Relaxed structures from a DFT study of the reaction O-Mo(NtBu)2(NMe2)* + H2O → O-Mo(NtBu)(NHtBu)(NMe2)(OH)* (addition across a double bond; following O-H* + Mo(NtBu)2(NMe2)2 → O-Mo(NtBu)2(NMe2)* + HNMe2; the grafted Mo is bonded to one O of the surface) on α-cristobalite SiO2(101) with 4.9 single silanols per nm²

They can include metastable forms and reference structures, such as a clean host or a free molecule. Learned potentials proposed many of the starting structures, and made any amorphous part.

A slab (C10H41MoN3O65Si32), relaxed in r2SCAN+rVV10 with the first 40 atoms held:
152
Lattice="12.8567 0 0 -2.0524 12.6918 0 0 0 27.5" pbc="T T F"
H 7.08 2.814 6
H 3.353 5.987 6
H -0.375 9.16 6
H 8.755 12.333 6
H 1.73 0.184 6.474
H 10.859 3.357 6.474
H 7.132 6.53 6.474
H 3.405 9.703 6.474
O 5.86 1.102 7.332
O 2.133 4.275 7.332
O 11.262 7.448 7.332
O 7.535 10.621 7.332
Si 6.589 2.542 7.355
Si 2.862 5.715 7.355
Si -0.866 8.888 7.355
Si 8.264 12.061 7.355
Si 2.254 0.295 7.843
O 9.267 0.518 7.773
Si 11.383 3.467 7.843
O 5.539 3.691 7.773
Si 7.656 6.64 7.843
O 1.812 6.864 7.773
Si 3.929 9.813 7.843
O 10.941 10.037 7.773
O 0 2.816 7.898
O 9.129 5.989 7.898
O 5.402 9.162 7.898
O 1.675 12.335 7.898
Si 5.232 0.017 8.345
O 2.383 1.84 8.29
Si 1.505 3.19 8.345
O 11.512 5.013 8.29
Si 10.634 6.363 8.345
O 7.785 8.186 8.29
Si 6.907 9.536 8.345
O 4.058 11.358 8.29
O 7.806 2.577 8.414
O 4.078 5.75 8.414
O 0.351 8.923 8.414
O 9.481 12.096 8.414
Si 9.098 1.722 8.839
O 10.412 2.664 8.869
Si 5.383 4.892 8.852
O 6.682 5.851 8.863
Si 1.651 8.064 8.855
O 2.954 9.018 8.863
Si 10.776 11.238 8.853
O -0.775 12.191 8.866
O 5.256 0.661 9.83
O 1.509 3.791 9.842
O 10.684 7.001 9.823
O 6.958 10.173 9.823
O 8.811 1.162 10.324
O 5.242 4.308 10.353
O 1.471 7.48 10.351
O 10.549 10.682 10.354
O 9.413 5.189 11.223
O 5.602 8.403 11.201
O 1.853 11.597 11.182
Si 4.669 0.331 11.3
Si 0.964 3.516 11.335
Si 10.089 6.663 11.276
Si 6.338 9.843 11.27
O 0.238 2.065 11.379
O -0.087 4.673 11.739
O 8.994 7.785 11.664
O 5.281 10.992 11.659
O 10.903 0.596 11.778
Si 9.426 1.247 11.807
O 3.648 1.492 11.769
Si 5.789 4.473 11.87
Si 1.999 7.65 11.875
Si 11.098 10.781 11.874
O -0.271 10.175 11.952
O 7.279 3.878 12.067
O 3.484 7.041 12.053
Si 12.368 0.983 12.336
O 9.623 2.776 12.327
O 5.87 6.028 12.298
Si 5.025 7.401 12.342
O 2.099 9.206 12.295
Si 1.255 10.586 12.304
O 5.867 0.313 12.387
O 2.198 3.588 12.369
Si 8.828 4.193 12.365
O 11.262 6.728 12.38
O 7.523 9.856 12.37
O -1.681 12.316 12.398
O 8.461 0.442 12.816
Si 3.479 2.708 12.827
O 4.797 3.647 12.833
Si -0.297 5.865 12.826
O 0.998 6.834 12.847
Si 8.808 8.96 12.763
O 10.113 9.915 12.826
Si 5.124 12.146 12.785
O 1.381 11.335 13.708
O 9.039 4.893 13.825
O 5.173 8.12 13.799
O 12.211 1.59 13.855
H 11.441 2.164 13.944
H 9.954 4.953 14.138
H 6.072 8.185 14.149
O 8.455 8.297 14.21
O 3.131 2.237 14.33
O -0.679 5.273 14.278
H 8.748 7.389 14.347
H 4.611 10.614 14.32
O 4.997 11.495 14.264
H -0.043 4.656 14.733
H 3.627 1.554 14.859
H 0.409 2.654 15.01
H 2.858 7.954 15.061
H 6.767 1.202 15.176
H 1.76 3.293 15.164
H 5.679 2.601 15.266
O 0.831 3.429 15.417
Mo 1.445 11.574 15.613
H 10.719 10.711 15.743
H 1.238 7.767 15.756
C 6.248 1.88 15.854
H -0.701 9.689 15.862
N 4.31 0.41 16.024
C 2.303 7.81 15.988
N -0.375 11.737 16.245
H 0.095 0.419 16.255
H 4.666 9.175 16.34
C -1.21 10.548 16.305
H 6.996 2.427 16.432
H 2.601 6.853 16.424
N 2.177 10.186 16.355
H 1.666 1.085 16.734
C 1.022 0.213 16.804
C 5.338 1.088 16.8
H 4.621 12.088 16.918
C 2.603 8.951 16.967
H 3.999 2.758 17.179
C 4.104 9.012 17.261
H -1.473 10.301 17.342
C 6.164 0.081 17.596
C 4.607 2.05 17.746
H 4.435 8.069 17.701
H 0.76 0.044 17.857
H 4.33 9.821 17.956
H 0.746 8.711 18.061
H 6.911 0.603 18.199
H 5.331 2.612 18.339
C 1.815 8.763 18.268
H 3.468 12.192 18.261
H 3.954 1.496 18.423
H 2.119 7.836 18.758
H 1.999 9.596 18.949

A slab (C10H41MoN3O65Si32), relaxed in r2SCAN+rVV10 with the first 40 atoms held:
152
Lattice="12.8567 0 0 -2.0524 12.6918 0 0 0 27.5" pbc="T T F"
H 7.08 2.814 6
H 3.353 5.987 6
H -0.375 9.16 6
H 8.755 12.333 6
H 1.73 0.184 6.474
H 10.859 3.357 6.474
H 7.132 6.53 6.474
H 3.405 9.703 6.474
O 5.86 1.102 7.332
O 2.133 4.275 7.332
O 11.262 7.448 7.332
O 7.535 10.621 7.332
Si 6.589 2.542 7.355
Si 2.862 5.715 7.355
Si -0.866 8.888 7.355
Si 8.264 12.061 7.355
Si 2.254 0.295 7.843
O 9.267 0.518 7.773
Si 11.383 3.467 7.843
O 5.539 3.691 7.773
Si 7.656 6.64 7.843
O 1.812 6.864 7.773
Si 3.929 9.813 7.843
O 10.941 10.037 7.773
O 0 2.816 7.898
O 9.129 5.989 7.898
O 5.402 9.162 7.898
O 1.675 12.335 7.898
Si 5.232 0.017 8.345
O 2.383 1.84 8.29
Si 1.505 3.19 8.345
O 11.512 5.013 8.29
Si 10.634 6.363 8.345
O 7.785 8.186 8.29
Si 6.907 9.536 8.345
O 4.058 11.358 8.29
O 7.806 2.577 8.414
O 4.078 5.75 8.414
O 0.351 8.923 8.414
O 9.481 12.096 8.414
Si 10.772 11.234 8.839
Si 9.106 1.719 8.852
O 10.41 2.673 8.865
Si 5.383 4.894 8.854
O 6.682 5.851 8.863
Si 1.651 8.067 8.854
O 2.954 9.021 8.862
O -0.779 12.189 8.869
O 5.245 0.667 9.831
O 1.463 3.777 9.848
O 10.683 7.034 9.805
O 6.963 10.179 9.82
O 10.508 10.603 10.3
O 8.924 1.147 10.351
O 5.23 4.333 10.363
O 1.478 7.507 10.361
O 9.375 5.267 11.208
O 5.551 8.479 11.223
O 1.782 11.67 11.199
Si 4.634 0.386 11.302
Si 10.058 6.733 11.252
Si 6.323 9.901 11.266
Si 0.927 3.597 11.359
O 0.174 2.173 11.538
O 8.96 7.865 11.607
O 5.293 11.087 11.616
O -0.091 4.794 11.723
O 3.635 1.576 11.753
Si 11.09 10.744 11.794
Si 9.453 1.311 11.873
Si 5.772 4.533 11.88
Si 1.984 7.717 11.887
O -0.291 10.102 11.872
O 10.923 0.663 12.045
O 7.26 3.949 12.084
O 3.457 7.094 12.1
O -1.608 12.301 12.19
O 9.604 2.864 12.294
O 2.201 3.705 12.343
O 5.846 6.094 12.293
O 2.111 9.281 12.286
Si 1.193 10.612 12.276
O 5.817 0.346 12.404
Si 12.459 0.962 12.442
Si 8.813 4.269 12.361
O 11.223 6.834 12.36
Si 4.999 7.464 12.363
O 7.493 9.909 12.385
Si 8.786 9.007 12.742
O 8.406 0.54 12.833
Si 3.453 2.795 12.809
Si -0.339 5.973 12.818
O 10.093 9.965 12.808
Si 5.103 12.207 12.773
O 4.784 3.713 12.855
O 0.954 6.947 12.862
O 1.179 11.356 13.697
O 9.035 4.986 13.81
O 5.168 8.181 13.824
O 12.618 1.292 14.036
H 9.949 4.993 14.137
H 6.068 8.197 14.176
O 8.461 8.309 14.178
H 4.798 10.538 14.208
O 4.957 11.489 14.221
O 3.048 2.322 14.298
O -0.743 5.397 14.266
H 8.75 7.395 14.283
H 0.352 0.674 14.512
H -0.126 4.757 14.722
H 3.508 1.629 14.842
H 0.233 2.783 14.97
H 1.621 3.363 15.078
H 2.379 8.209 15.102
H -1.415 10.304 15.242
H 6.559 1.034 15.293
H 5.586 2.519 15.324
O 0.71 3.533 15.37
H 0.673 7.966 15.514
H 10.099 11.381 15.613
Mo 1.015 11.727 15.562
C 6.071 1.76 15.941
C 1.687 7.986 15.916
N 4.025 0.447 16.037
C -1.766 11.059 15.951
N -0.853 12.201 15.996
H 1.921 6.993 16.306
H 6.837 2.252 16.544
N 1.457 10.312 16.454
H 3.939 9.345 16.73
H 12.606 0.813 16.787
C 5.062 1.056 16.856
H 1.424 1.37 16.946
H 10.987 10.591 16.938
C 0.78 0.495 16.987
C 1.815 9.036 17.025
H 4.202 11.959 17.049
H 3.827 2.82 17.158
C 3.256 9.08 17.538
C 3.715 12.689 17.697
C 4.365 2.083 17.758
H -0.177 8.67 17.797
H 3.538 8.097 17.92
H 0.809 0.072 17.999
C 0.846 8.728 18.171
H 6.525 0.467 18.328
H 3.364 9.81 18.34
H 2.998 12.17 18.335
H 3.655 1.589 18.422
H 5.107 2.606 18.365
H 1.103 7.771 18.627
H 0.898 9.506 18.934

A slab (C10H41MoN3O65Si32), relaxed in r2SCAN+rVV10 with the first 40 atoms held:
152
Lattice="12.8567 0 0 -2.0524 12.6918 0 0 0 27.5" pbc="T T F"
H 7.08 2.814 6
H 3.353 5.987 6
H -0.375 9.16 6
H 8.755 12.333 6
H 1.73 0.184 6.474
H 10.859 3.357 6.474
H 7.132 6.53 6.474
H 3.405 9.703 6.474
O 5.86 1.102 7.332
O 2.133 4.275 7.332
O 11.262 7.448 7.332
O 7.535 10.621 7.332
Si 6.589 2.542 7.355
Si 2.862 5.715 7.355
Si -0.866 8.888 7.355
Si 8.264 12.061 7.355
Si 2.254 0.295 7.843
O 9.267 0.518 7.773
Si 11.383 3.467 7.843
O 5.539 3.691 7.773
Si 7.656 6.64 7.843
O 1.812 6.864 7.773
Si 3.929 9.813 7.843
O 10.941 10.037 7.773
O 0 2.816 7.898
O 9.129 5.989 7.898
O 5.402 9.162 7.898
O 1.675 12.335 7.898
Si 5.232 0.017 8.345
O 2.383 1.84 8.29
Si 1.505 3.19 8.345
O 11.512 5.013 8.29
Si 10.634 6.363 8.345
O 7.785 8.186 8.29
Si 6.907 9.536 8.345
O 4.058 11.358 8.29
O 7.806 2.577 8.414
O 4.078 5.75 8.414
O 0.351 8.923 8.414
O 9.481 12.096 8.414
Si 5.382 4.896 8.845
Si 10.776 11.236 8.848
Si 9.106 1.719 8.853
O 10.408 2.674 8.864
O 6.682 5.852 8.862
Si 1.649 8.066 8.855
O 2.953 9.019 8.863
O -0.776 12.19 8.866
O 5.226 0.634 9.841
O 1.518 3.787 9.847
O 10.684 7.007 9.82
O 6.938 10.185 9.82
O 5.215 4.332 10.346
O 10.532 10.645 10.327
O 8.912 1.152 10.354
O 1.46 7.493 10.354
O 9.305 5.254 11.194
Si 10.022 6.704 11.25
O 5.459 8.505 11.187
Si 4.594 0.393 11.311
O 0.111 2.116 11.328
Si 0.889 3.535 11.311
Si 6.263 9.908 11.251
O 1.746 11.678 11.305
O 8.936 7.852 11.582
O 5.251 11.107 11.615
O 3.606 1.617 11.69
O -0.133 4.743 11.653
Si 11.063 10.775 11.849
Si 9.425 1.316 11.882
Si 5.724 4.563 11.864
Si 1.945 7.696 11.888
O -0.326 10.127 11.964
O 10.89 0.675 12.073
O 7.191 3.939 12.101
O 3.418 7.068 12.108
O 5.837 6.129 12.247
O 9.549 2.871 12.307
Si 4.955 7.478 12.341
O 2.063 9.25 12.296
O -1.656 12.327 12.279
O 5.791 0.411 12.405
Si 12.433 1.021 12.404
O 2.056 3.576 12.431
Si 8.744 4.267 12.357
O 11.171 6.753 12.388
O 7.421 9.875 12.379
Si 1.169 10.604 12.388
Si 8.731 8.99 12.715
O 8.38 0.534 12.838
Si 3.424 2.79 12.798
O 4.674 3.806 12.817
Si -0.363 5.899 12.764
O 0.908 6.893 12.841
O 10.014 9.966 12.783
Si 5.056 12.236 12.757
O 8.959 5.006 13.799
O 5.149 8.201 13.795
O 1.244 11.242 13.844
O -0.219 1.635 13.893
H 6.049 8.181 14.148
O 8.413 8.267 14.143
H 9.858 4.961 14.155
O -0.724 5.23 14.208
H 8.664 7.338 14.219
H 4.806 10.556 14.206
O 4.816 11.522 14.206
O 3.374 2.22 14.309
H 0.384 1.177 14.508
H -0.243 4.438 14.47
H 2.634 1.685 14.676
H 11.145 8.714 14.767
H 4.515 0.955 15.007
H 0.021 8.942 15.016
H 3.272 12.322 15.086
H 9.609 10.468 15.22
N -1.163 10.656 15.348
C -0.967 9.217 15.392
O 4.645 0.153 15.545
Mo 0.479 11.69 15.604
H 10.19 12.092 15.63
C 10.361 11.028 15.781
H 1.508 3.305 15.875
N 1.808 0.613 15.959
H -0.072 2.582 16.264
H -1.06 8.834 16.42
C 0.925 2.801 16.65
H 2.344 8.595 16.75
H 10.216 10.799 16.849
H 3.617 2.389 16.962
N 1.154 10.957 17.022
C 1.63 1.515 17.106
H 3.814 10.637 17.061
H 0.822 3.485 17.495
C 3.001 1.866 17.694
C 1.929 8.779 17.743
H 12.645 0.571 17.767
H 0.92 8.367 17.779
H 3.524 0.959 17.998
C 1.911 10.282 18.043
C 3.342 10.833 18.025
C 0.775 0.814 18.165
H 3.343 11.911 18.188
H 2.546 8.258 18.478
H -0.794 12.582 18.484
H 2.87 2.513 18.565
H 3.934 10.353 18.808
H 0.645 1.464 19.033
H 0.227 10.188 19.406
C 1.259 10.544 19.403
H 1.258 11.612 19.628
H 1.809 10.024 20.19

A slab (C10H41MoN3O65Si32), relaxed in r2SCAN+rVV10 with the first 40 atoms held:
152
Lattice="12.8567 0 0 -2.0524 12.6918 0 0 0 27.5" pbc="T T F"
H 7.08 2.814 6
H 3.353 5.987 6
H -0.375 9.16 6
H 8.755 12.333 6
H 1.73 0.184 6.474
H 10.859 3.357 6.474
H 7.132 6.53 6.474
H 3.405 9.703 6.474
O 5.86 1.102 7.332
O 2.133 4.275 7.332
O 11.262 7.448 7.332
O 7.535 10.621 7.332
Si 6.589 2.542 7.355
Si 2.862 5.715 7.355
Si -0.866 8.888 7.355
Si 8.264 12.061 7.355
Si 2.254 0.294 7.843
O 9.266 0.518 7.774
Si 11.383 3.467 7.843
O 5.539 3.691 7.774
Si 7.656 6.64 7.843
O 1.812 6.864 7.774
Si 3.929 9.813 7.843
O 10.942 10.037 7.774
O 0 2.816 7.898
O 9.129 5.989 7.898
O 5.402 9.162 7.898
O 1.675 12.335 7.898
Si 5.232 0.017 8.345
O 2.383 1.84 8.29
Si 1.505 3.19 8.345
O 11.512 5.013 8.29
Si 10.634 6.363 8.345
O 7.785 8.186 8.29
Si 6.907 9.536 8.345
O 4.058 11.358 8.29
O 7.806 2.577 8.414
O 4.078 5.75 8.414
O 0.351 8.923 8.414
O 9.48 12.096 8.414
Si 9.101 1.718 8.847
O 10.41 2.668 8.867
Si 5.382 4.893 8.851
O 6.681 5.85 8.864
Si 1.651 8.066 8.852
O 2.954 9.02 8.864
Si 10.774 11.237 8.851
O -0.776 12.19 8.866
O 5.255 0.672 9.826
O 10.687 7.013 9.818
O 6.955 10.177 9.822
O 1.498 3.778 9.85
O 8.856 1.141 10.332
O 10.541 10.652 10.337
O 5.219 4.319 10.354
O 1.477 7.489 10.352
O 9.358 5.248 11.214
O 5.56 8.452 11.213
O 1.794 11.65 11.165
Si 4.641 0.366 11.289
Si 0.932 3.556 11.344
Si 10.059 6.706 11.264
Si 6.32 9.882 11.268
O 0.181 2.131 11.463
O 8.978 7.85 11.626
O 5.277 11.052 11.636
O 3.635 1.55 11.74
O -0.079 4.76 11.711
Si 9.434 1.278 11.835
O 10.895 0.605 11.898
Si 5.767 4.507 11.867
Si 1.99 7.697 11.874
Si 11.085 10.797 11.853
O -0.291 10.163 11.954
O 7.247 3.905 12.066
O 3.462 7.071 12.093
O 9.602 2.83 12.264
Si 8.8 4.225 12.346
O 5.853 6.065 12.28
O 2.11 9.26 12.263
Si 1.226 10.616 12.28
O -1.657 12.338 12.313
O 5.818 0.33 12.395
Si 12.373 1.004 12.427
O 2.166 3.631 12.39
O 11.22 6.772 12.385
Si 5.008 7.437 12.351
O 7.492 9.887 12.382
O 8.411 0.514 12.825
Si 3.459 2.753 12.806
O 4.768 3.699 12.843
Si -0.318 5.934 12.805
Si 8.791 9.001 12.751
O 10.088 9.963 12.827
Si 5.101 12.191 12.776
O 0.96 6.925 12.852
O 1.349 11.365 13.689
O 9.005 4.921 13.811
O 5.178 8.141 13.815
O 12.243 1.484 13.957
H 6.086 8.218 14.139
H 9.908 4.89 14.157
O 8.455 8.301 14.186
O 4.97 11.514 14.245
O 3.11 2.247 14.309
O -0.673 5.331 14.265
H 8.734 7.383 14.285
H 4.616 10.619 14.279
H -0.047 2.155 14.376
H -0.047 4.695 14.663
H 3.606 1.556 14.836
H 1.79 3.002 15.015
H 2.858 7.962 15.032
H 6.734 1.205 15.152
H 5.655 2.61 15.239
O 0.907 3.346 15.306
H -0.721 9.726 15.63
H 10.704 10.756 15.583
Mo 1.42 11.586 15.586
H 1.228 7.79 15.709
C 6.22 1.886 15.828
N 4.266 0.433 16.008
C 2.291 7.827 15.954
C -1.239 10.537 16.146
H 0.844 3.174 16.248
N -0.402 11.725 16.219
H 0.097 0.438 16.292
H 4.659 9.174 16.325
N 2.179 10.205 16.313
H 6.973 2.429 16.403
H 2.58 6.869 16.394
C 5.307 1.101 16.778
C 0.985 0.146 16.865
H 1.667 0.992 16.931
C 2.588 8.969 16.933
H 4.573 12.09 16.888
H -1.521 10.188 17.148
H 3.994 2.789 17.159
C 4.087 9.02 17.241
C 6.128 0.088 17.57
C 4.59 2.071 17.727
H 4.407 8.077 17.688
H 4.312 9.83 17.934
H -1.387 12.562 17.879
H 0.719 8.744 18.007
H 6.887 0.604 18.163
C 1.787 8.789 18.226
H 3.433 12.207 18.242
H 5.323 2.626 18.316
H 3.934 1.525 18.408
H 2.081 7.863 18.725
H 1.968 9.624 18.905

A slab (C10H41MoN3O65Si32), relaxed in r2SCAN+rVV10 with the first 40 atoms held:
152
Lattice="12.8567 0 0 -2.0524 12.6918 0 0 0 27.5" pbc="T T F"
H 7.08 2.814 6
H 3.353 5.987 6
H -0.375 9.16 6
H 8.755 12.333 6
H 1.73 0.184 6.474
H 10.859 3.357 6.474
H 7.132 6.53 6.474
H 3.405 9.703 6.474
O 5.86 1.102 7.332
O 2.133 4.275 7.332
O 11.262 7.448 7.332
O 7.535 10.621 7.332
Si 6.589 2.542 7.355
Si 2.862 5.715 7.355
Si -0.866 8.888 7.355
Si 8.264 12.061 7.355
Si 2.254 0.295 7.843
O 9.267 0.518 7.773
Si 11.383 3.467 7.843
O 5.539 3.691 7.773
Si 7.656 6.64 7.843
O 1.812 6.864 7.773
Si 3.929 9.813 7.843
O 10.941 10.037 7.773
O 0 2.816 7.898
O 9.129 5.989 7.898
O 5.402 9.162 7.898
O 1.675 12.335 7.898
Si 5.232 0.017 8.345
O 2.383 1.84 8.29
Si 1.505 3.19 8.345
O 11.512 5.013 8.29
Si 10.634 6.363 8.345
O 7.785 8.186 8.29
Si 6.907 9.536 8.345
O 4.058 11.358 8.29
O 7.806 2.577 8.414
O 4.078 5.75 8.414
O 0.351 8.923 8.414
O 9.481 12.096 8.414
Si 9.11 1.721 8.847
Si 1.65 8.066 8.848
Si 10.773 11.239 8.84
O 10.407 2.682 8.86
Si 5.377 4.891 8.855
O 6.679 5.846 8.864
O 2.953 9.019 8.866
O -0.773 12.186 8.866
O 5.283 0.64 9.836
O 1.55 3.84 9.82
O 10.653 7.003 9.828
O 6.912 10.139 9.841
O 8.972 1.128 10.34
O 1.447 7.485 10.344
O 10.503 10.662 10.32
O 5.177 4.313 10.352
O 0.152 2.129 11.217
O 1.821 11.638 11.228
Si 4.661 0.361 11.298
Si 0.911 3.558 11.267
O 9.202 5.37 11.27
Si 10.011 6.768 11.289
Si 6.309 9.929 11.322
O 5.506 8.522 11.384
O -0.119 4.741 11.638
O 3.625 1.552 11.655
O 9.022 7.983 11.663
O 5.316 11.155 11.662
Si 11.1 10.836 11.805
Si 9.475 1.38 11.859
Si 5.696 4.49 11.878
Si 1.955 7.656 11.867
O -0.297 10.153 11.852
O 10.939 0.746 12.13
O 7.167 3.855 12.06
O 3.427 7.041 12.074
O 9.606 2.954 12.186
O -1.584 12.392 12.211
Si 12.497 1.081 12.348
O 5.809 6.048 12.282
O 2.073 9.223 12.285
Si 1.19 10.597 12.294
O 5.802 0.363 12.442
O 2.078 3.562 12.388
Si 8.695 4.278 12.359
O 11.195 6.743 12.393
Si 4.962 7.412 12.437
O 7.51 9.964 12.4
O 8.407 0.664 12.82
Si 3.394 2.701 12.767
O 4.67 3.69 12.848
Si -0.35 5.881 12.765
O 0.92 6.884 12.841
Si 8.825 9.121 12.804
O 10.119 10.094 12.849
Si 5.141 12.29 12.817
O -0.09 1.738 13.822
O 1.22 11.233 13.758
O 8.801 4.871 13.864
H 2.929 9.641 13.916
O 5.175 7.911 13.964
H 0.846 1.783 14.074
O 3.01 2.035 14.21
H 9.675 5.119 14.186
O -0.653 5.188 14.207
H -0.391 4.267 14.31
O 8.686 8.502 14.293
O 5.123 11.671 14.295
H 4.611 8.6 14.356
H 3.522 1.276 14.526
H 7.845 8.085 14.503
H 4.424 11 14.504
O 3.236 9.917 14.793
H -1.656 10.601 14.996
H 5.426 2.307 15.23
H 6.769 1.142 15.254
H -0.447 9.397 15.471
Mo 1.739 11.065 15.652
C -0.994 10.282 15.808
H 0.56 0.181 15.851
C 6.097 1.734 15.87
N 2.447 12.587 16.077
N -0.087 11.358 16.169
H 6.692 2.443 16.449
C -0.788 12.538 16.623
H 2.803 9.086 16.714
H 11.239 9.995 16.663
H 1.966 0.644 16.843
C 5.322 0.83 16.833
N 2.09 9.727 17.046
H 3.695 2.248 17.074
H 4.88 12.1 17.076
H -1.375 12.308 17.521
C 6.293 0.032 17.703
C 4.383 1.676 17.699
H -0.004 8.152 17.735
H 1.507 7.251 17.886
H 6.923 0.717 18.273
H 4.976 2.379 18.287
C 0.897 8.036 18.339
H 3.809 1.049 18.384
C 1.681 9.354 18.407
H 3.694 12.085 18.397
H -0.14 10.531 18.551
H 3.586 8.38 18.785
H 1.328 11.404 19.013
C 0.823 10.436 19.051
C 2.949 9.142 19.242
H 0.606 7.708 19.339
H 3.524 10.066 19.315
H 0.638 10.183 20.096
H 2.694 8.81 20.251

A slab (C10H41MoN3O65Si32), relaxed in r2SCAN+rVV10 with the first 40 atoms held:
152
Lattice="12.8567 0 0 -2.0524 12.6918 0 0 0 27.5" pbc="T T F"
H 7.08 2.814 6
H 3.353 5.987 6
H -0.375 9.16 6
H 8.755 12.333 6
H 1.73 0.184 6.474
H 10.859 3.357 6.474
H 7.132 6.53 6.474
H 3.405 9.703 6.474
O 5.86 1.102 7.332
O 2.133 4.275 7.332
O 11.262 7.448 7.332
O 7.535 10.621 7.332
Si 6.589 2.542 7.355
Si 2.862 5.715 7.355
Si -0.866 8.888 7.355
Si 8.264 12.061 7.355
Si 2.254 0.295 7.843
O 9.267 0.518 7.773
Si 11.383 3.467 7.843
O 5.539 3.691 7.773
Si 7.656 6.64 7.843
O 1.812 6.864 7.773
Si 3.929 9.813 7.843
O 10.941 10.037 7.773
O 0 2.816 7.898
O 9.129 5.989 7.898
O 5.402 9.162 7.898
O 1.675 12.335 7.898
Si 5.232 0.017 8.345
O 2.383 1.84 8.29
Si 1.505 3.19 8.345
O 11.512 5.013 8.29
Si 10.634 6.363 8.345
O 7.785 8.186 8.29
Si 6.907 9.536 8.345
O 4.058 11.358 8.29
O 7.806 2.577 8.414
O 4.078 5.75 8.414
O 0.351 8.923 8.414
O 9.481 12.096 8.414
Si 9.11 1.723 8.842
Si 1.646 8.062 8.848
Si 10.78 11.24 8.845
O 10.408 2.681 8.862
Si 5.376 4.892 8.858
O 6.68 5.846 8.863
O 2.952 9.015 8.866
O -0.774 12.193 8.864
O 5.275 0.626 9.84
O 1.55 3.846 9.818
O 10.643 7.013 9.823
O 6.909 10.135 9.846
O 8.96 1.134 10.336
O 1.405 7.458 10.324
O 10.57 10.669 10.338
O 5.187 4.326 10.362
O 0.14 2.15 11.212
Si 4.629 0.377 11.295
Si 0.9 3.577 11.263
O 9.174 5.4 11.268
Si 9.993 6.793 11.28
Si 6.279 9.928 11.318
O 1.8 11.657 11.304
O 5.471 8.532 11.378
O 3.609 1.591 11.608
O -0.145 4.752 11.621
O 9.01 8.019 11.646
O 5.306 11.18 11.648
Si 9.476 1.404 11.845
Si 1.939 7.646 11.839
Si -1.732 10.873 11.843
Si 5.678 4.522 11.897
O 3.401 6.989 11.988
O -0.286 10.196 12.018
O 10.934 0.768 12.121
O 7.151 3.89 12.102
O 9.587 2.976 12.173
O 2.077 9.2 12.228
O -1.582 12.435 12.229
O 5.791 6.079 12.302
O 5.79 0.424 12.43
Si 12.489 1.115 12.353
O 2.059 3.585 12.393
Si 8.685 4.306 12.365
O 11.179 6.77 12.382
Si 4.897 7.425 12.431
O 7.462 9.971 12.425
Si 1.25 10.584 12.401
Si 3.377 2.714 12.749
Si -0.372 5.894 12.746
O 8.419 0.666 12.814
O 0.911 6.874 12.83
Si 8.807 9.149 12.792
O 10.071 10.157 12.841
Si 5.115 12.345 12.754
O 4.643 3.712 12.851
O -0.132 1.786 13.823
O 8.847 4.902 13.865
O 5.013 7.959 13.944
O 1.411 11.176 13.871
H 0.789 1.785 14.124
O 3.022 1.965 14.161
H 9.745 5.071 14.174
O -0.71 5.206 14.186
H -1.253 8.877 14.177
H 3.34 1.057 14.262
H -0.393 4.308 14.325
H 4.317 8.535 14.348
O 8.705 8.519 14.282
O 4.957 11.714 14.254
H 7.971 7.921 14.453
H 3.746 10.465 14.633
H 5.764 11.369 14.646
H 0.078 8.046 15.011
C -0.78 8.706 15.147
O 3.287 9.712 15.05
H 10.795 11.053 15.199
N -0.362 9.964 15.74
Mo 1.525 10.341 15.727
H 11.342 8.205 15.788
H 4.922 1.416 16.003
C -1.472 10.821 16.094
H -1.111 11.745 16.538
H 6.091 0.255 16.649
N 1.643 11.798 16.634
H 2.832 8.446 16.728
H 10.718 10.305 16.796
C 5.265 0.917 16.91
H 2.578 1.504 16.935
N 1.91 8.817 16.931
H 0.35 6.596 16.953
H 2.002 6.182 17.422
C 4.129 0.123 17.563
H 5.627 1.68 17.603
C 1.084 6.671 17.756
C 2.935 1.037 17.854
H -0.745 8.654 17.882
C 1.358 8.14 18.109
H 2.119 0.471 18.307
H 3.237 1.823 18.548
H 0.705 6.129 18.626
C 0.07 8.801 18.59
H 3.387 11.456 18.623
H 0.211 9.874 18.732
C 2.568 12.142 18.845
H 3.343 7.754 18.905
C 2.401 8.201 19.233
H 1.762 11.578 19.316
H 4.975 0.206 19.549
H -0.231 8.362 19.543
H 2.596 9.235 19.518
H 2.055 7.655 20.114
